Calculated properties

molybdenum mononitride (MoN) in Pnma, No. 62, phosphorus interstitial (P_{i}), another low-energy configuration, substitutional P on the N sublattice with the ejected N left off-lattice, P with 6 Mo and 7 N neighbors and 0.07 Å from the closest N site of the perfect crystal by r²SCAN -> d_min(P-Mo) 2.32 Å, d_min(P-N) 2.83 Å
amorphous oxide with a metal composition of In:Ga:Zn = 1:4:1, O atom (bonded to 3 In; 2.74 Å from the defect) at interstitial H (charge +1; as a hydroxyl; nearest metals Ga at 2.2 Å, Zn at 2.4 Å, Ga at 2.7 Å, In at 2.8 Å and In at 2.9 Å) by r²SCAN (remark: such values missed their lab check; a learned potential made the glass) -> ¹⁷O quadrupolar coupling constant C_Q 5.76 MHz, electric field gradient asymmetry parameter 0.40
C on Si's site near the interface of SiO2 on 4H-SiC(11-20), 2.1 Å into the amorphous SiO2 from interface 2, at a site bonded to 4 O by r²SCAN (remark: one site in one model; includes a wider rearrangement of the stack; involves a charge that breaks a bond of the interface's own; the same calculation in HSE06 missed its lab check) -> effective Hubbard correlation energy U of the defect at charge 0 0.26 eV
planar-constrained hexagonal h-ZnO with 8.33% of the cations replaced by Cd, pinned to the wurtzite polymorph's (0001) surface mesh, biaxial in-plane strain of -1%, cation disorder from a single Zn44Cd4O48 SQS by HSE06 on r²SCAN+rVV10 geometries (remark: not checked against measurements) -> ΔE relative to the wurtzite film 354.7 meV per formula unit
Al2Sc in Fd-3m, No. 227, freestanding 0.69 nm (100) film, 7-atomic-layer slab with two Al-terminated surfaces by RPBE on rescaled r²SCAN geometries (remark: the relaxation wasn't fully converged; functionals differ widely on its moments) -> max. site magnetic moment 0.19 μB, minimum atomic magnetic moment m_min (negative when opposite to the largest moment) 0.00 μB, net magnetic moment per 11-atom cell (sum of atomic moments) 0.49 μB
reaction Pt(CH3)3(Cp)* → Pt(CH2)(CH3)2(Cp)* + H* on Pt(111) by harmonic transition-state theory on optB88-vdW//rev-vdW-DF2 (remark: the same calculation in rev-vdW-DF2 missed its lab check on barriers) -> log10 kf(200 °C) in s⁻¹ 5.0, log10 kf(300 °C) in s⁻¹ 6.3, log10 kf(400 °C) in s⁻¹ 7.3, common logarithm of the reaction probability per molecule striking the surface from the gas at 300 °C -0.9
glassy GeS2, reaction S-S + HBr → S-Br + H-S of one molecule with one S-S bond, at one 2.06 Å bond picked as typical, with the attacked S bonded to 1 S and 1 Ge, and the leaving S to 1 S and 1 Ge at an angle of 102° to the bond, with the molecule beside it, before it reacts by r²SCAN+rVV10 (remark: a learned potential made the glass) -> Bader atomic charge Q of the attacked sulfur centre -0.33 e, Bader charge on the leaving S atom -0.32 e, Bader charge q of the Br from the incoming molecule -0.14 e, Bader effective charge of the H atom that undergoes transfer 0.16 e
ZrF4 + BCl3 → ZrClF3 + BCl2F (gas-phase ligand exchange) by CCSD(T)//ωB97X-D3(BJ) (remark: not checked against measurements; its basis overbinds saddles with such heavy atoms, so the barrier is probably too low) -> TS enthalpy at 298 K relative to separated reactants (singlet pathway, step 1 of 2) -11.3 kJ mol⁻¹
BN in F-43m, Si on B's site next to interstitial H, charge +1, spin 1/2, about C3v symmetry, nucleus: N with 4 B at 1.57 Å, 3.16 Å from the atom with the most spin, mean of 3 alike by HSE (remark: this charge is never the stable one) -> smallest-magnitude principal value of the ¹⁴N hyperfine tensor 4.34 MHz, intermediate-magnitude principal value of the ¹⁴N hyperfine tensor 4.35 MHz, ¹⁴N hyperfine A-tensor eigenvalue with the largest absolute value 4.88 MHz, core contribution to A_iso(¹⁴N) 0.08 MHz
antipolar orthorhombic (Pbca) HfO2 with Y on 6.25% of the cation sites and W on 3.12% of the cation sites, stress-free, one quasi-random Hf29Y2WO64 cell by GGA-PBEsol (remark: not checked against measurements) -> energy above the polar orthorhombic phase (Pca2_1) -16.6 meV per formula unit
amorphous In-Ga-Zn oxide (In:Ga:Zn = 1:3:2), In atom (bonded to 6 O; 3.93 Å from the defect) at interstitial H (charge -1; as a hydroxyl; nearest metals Ga at 2.5 Å, Zn at 2.5 Å, Zn at 2.6 Å, Ga at 2.7 Å and In at 2.9 Å) by r²SCAN (remark: not checked against measurements; a learned potential made the glass; metals trap two of the electrons, and in HSE06 such forms are almost never as stable as charge +1; includes a lasting rearrangement of the glass; without the cell's charged background, about 0.2 eV higher per unit of positive charge; with the core hole its sign may differ) -> initial-state indium 1s core-electron binding energy minus its mean value in the film without defects 0.32 eV, initial-state In 1s core-level binding energy shift relative to the same atom in the defect-free structure 0.09 eV
clean Mo(110) surface, gain peak (mostly the umbrella of CH3 bonded to three Mo) in the infrared difference spectrum (after less before, reacting groups only, field normal to the surface, 20 cm-1 line width) of the step AlMe3 → AlMe2* + Me*, cell area 1.1 nm² by r²SCAN+rVV10 (remark: not checked against measurements; the product may have lower forms) -> infrared intensity per cell of a single line as high as the gain peak 12 km/mol
oxidation of the Si-C linkage of the cluster Si(OH)F2-CH3, modelling a low-dielectric-constant organosilicate, by aqueous H2O2 in the presence of F⁻, +3 explicit H2O, [preassociated etchant] = 1 M, stepwise oxidation by LC-ωPBE-D3(BJ)/SMD//B3LYP-D4 (remark: this method missed its lab check; the change with temperature is unreliable) -> per-bond log10 TST rate (rate in s⁻¹) for 1 M preassociated etchant at T = 80 °C -11.2
amorphous In-Zn-O with In:Zn = 1:5, O atom (bonded to 2 In and 2 Zn at 1.95 to 2.49 Å), pristine structure from quench run 6 by r²SCAN with semicore states (remark: such values missed their lab check; a learned potential made the glass; the sign means little, as η is near 1) -> ¹⁷O quadrupolar coupling constant C_Q 1.90 MHz
gas-phase dissociation Pt(OH)(dmap) → Pt(OH) + dmap, dmap: 1-dimethylamino-2-propoxo by ωB97M-V//ωB97X-D3(BJ) (remark: not checked against measurements) -> D_0 4.06 eV
reaction of adsorbed HCl with adsorbed O to give adsorbed OH and adsorbed Cl on Ru(0001) pre-covered with 9.8 O atoms per nm², surface cell area 1.02 nm² by harmonic transition-state theory on RPBE//rev-vdW-DF2 -> log10 of the site-normalized forward rate constant in s⁻¹ at unit coverages, 200 °C 11.3, log10 of the site-normalized forward rate constant in s⁻¹ at unit coverages, 300 °C 11.6, log10 of the site-normalized forward rate constant in s⁻¹ at unit coverages, 400 °C 11.8, log10 kb (s⁻¹ per site, unit coverages) at 300 °C 7.6